Calculated properties

At the r2SCAN level, N_C–H_i in 3C-silicon carbide (space group F-43m) (most stable geometry for each charge state) (remark: the pair may not be bound; not checked against measurements) shows a relaxation volume (charge +2, Fermi level at the valence band top) of -0.2 Å³, a relaxation volume (charge +2, Fermi level at the conduction band bottom) of -1.1 Å³, a slope of the formation energy with tensile biaxial strain in the (001) plane (charge +2, Fermi level at the valence band top, minimum over orientations) of -22 meV/%, a slope of the formation energy with tensile biaxial strain in the (001) plane (charge +2, Fermi level at the valence band top, maximum over orientations) of 16 meV/%, a slope of the formation energy with tensile strain under uniaxial stress along [110] (charge +2, Fermi level at the valence band top, minimum over orientations) of -32 meV/% and a slope of the formation energy with tensile strain under uniaxial stress along [110] (charge +2, Fermi level at the valence band top, maximum over orientations) of 24 meV/%.
At the r2SCAN level, the point defect F_i in HfSiO4 (hafnium silicate) (space group I41/amd) (in the lowest-energy configuration along its migration path) (remark: a rival form or path lies close; not checked against measurements) shows a relaxation volume (charge +1, Fermi level at the valence band top) of 8.4 Å³ and a relaxation volume (charge +1, Fermi level at the conduction band bottom) of 12.3 Å³.
According to DD-r²SCAN, Al_Ga–O_i in monoclinic gallium oxide (most stable geometry for each charge state) (remark: not checked against measurements) has a relaxation volume (charge -2, Fermi level at the valence band top) of 5.8 Å³, a relaxation volume (charge -2, Fermi level at the conduction band bottom) of -8.6 Å³, a slope of the formation energy with tensile biaxial strain in the (001) plane (charge -2, Fermi level at the valence band top) of -48 meV/% and a slope of the formation energy with tensile strain under uniaxial stress along [100] (charge -2, Fermi level at the valence band top) of 119 meV/%.
At the HSE06 level, the point defect Pd_i in zincblende Si0.5Ge0.5 (space group F-43m) (ordered phase of the alloy, lowest-energy point on the hopping path) (remark: not checked against measurements) shows a relaxation volume (charge 0) of 10.0 Å³.
At the DD-r²SCAN level, N on O's site next to a vacancy of O in hexagonal La2O3 (space group P-3m1) (in its lowest form at each charge) (remark: not checked against measurements) shows a relaxation volume (charge 0) of 6.1 Å³.
At the r2SCAN level, diffusion of interstitial Cl in Pd (palladium) (space group Fm-3m) (at the top of the highest barrier on the 3D diffusion pathway, 7 Pd neighboring Cl) (remark: run without spin, though r2SCAN would give the crystal moments; rough, from a coarse k-mesh) shows a relaxation volume of 25.9 Å³.
According to r2SCAN, O_N–Si_Al in AlN (aluminum nitride) (most stable geometry for each charge state) (remark: not checked against measurements) has a relaxation volume (charge -1, Fermi level at the valence band top) of 3.3 Å³, a relaxation volume (charge -1, Fermi level at the conduction band bottom) of -3.4 Å³, a slope of the formation energy with tensile biaxial strain in the (001) plane (charge -1, Fermi level at the valence band top) of -108 meV/%, a slope of the formation energy with tensile strain under uniaxial stress along [100] (charge -1, Fermi level at the valence band top, minimum over orientations) of -59 meV/% and a slope of the formation energy with tensile strain under uniaxial stress along [100] (charge -1, Fermi level at the valence band top, maximum over orientations) of 2 meV/%.
According to RPBE, the point defect Mn_Fe in bcc iron (remark: this method missed its lab check) has a relaxation volume of 3.9 Å³, a slope of the formation energy with tensile biaxial strain in the (110) plane of -48 meV/% and a slope of the formation energy with tensile strain under uniaxial stress along [100] of -13 meV/%.